Formula  Space group  lab value  Functional  Remark  ΔEf [eV per atom]
hexagonal MgZr3  P-6m2  -  DFT-r2SCAN  -  0.05
monoclinic Y4N2Br5Cl  Cm  -  DFT-r2SCAN  -  -2.26
ZnSn4Se5  I4  -  DFT-PBEsol  -  -0.42
CdMg2STe2  C222  -  DFT-PBEsol  -  -0.75
hexagonal Zr5C2N3  P-6m2  -  LAK  -  -0.98
orthorhombic MnFeB2  Amm2  -  DFT-PBEsol  -  -0.51
rhombohedral HgPb3Se3Te  R3m  -  MACE-MPA-0 (machine-learned potential)  -  -0.35
tetragonal Ba4HfGe3O12  P4/mmm  -  WC  doubtful: it includes the strain energy of another functional's geometry  -2.63
tetragonal Ni5Ag  P4/mmm  -  DFT-PBEsol  -  0.12
Hf2Ge  I4/mcm  -  DFT (LDA)  -  -0.73
monoclinic NbWRuC3  Cm  -  DFT-r2SCAN  -  -0.06
LaPt2Al2B  P4/mmm  -  DFT (LDA)  -  -0.68
AlB2-type VB2  -  formation enthalpy -48.7 kcal/mol (298 K)  DFT-PBEsol  -  -0.80
trigonal Li6NCl3  P-3m1  -  MACE-MPA-0 (machine-learned potential)  -  -1.31
rhombohedral Sr2BN2I  R-3m  -  revTPSS  -  -1.34
Cd2Hg2ZnSe5  Cm  -  PET-MAD-S 1.6 (machine-learned potential)  -  -0.58
tetragonal CaLa2Zn  P4mm  -  DFT-r2SCAN  -  -0.12
tetragonal CoFePt2  I-4m2  -  PET-OMat-S (machine-learned potential)  not the ground state  -0.14
cubic MgCuPdZn  F-43m  -  DFT-HSE06  doubtful: it includes the strain energy of another functional's geometry  -0.45
orthorhombic WMoIrPt  Pmmm  -  SevenNet-l3i5 (machine-learned potential)  -  -0.27
cubic NaPd2  Fd-3m  -  DFT-HSE06  -  -0.22
monoclinic Pt10PdAu  C2/m  -  DFT-r2SCAN  -  0.01
rhombohedral BaRhAl2  R-3m  -  DFT-HSE06  doubtful: it includes the strain energy of another functional's geometry  -0.66
trigonal Ba2LaS3  P-3m1  -  DFT-r2SCAN  -  -2.42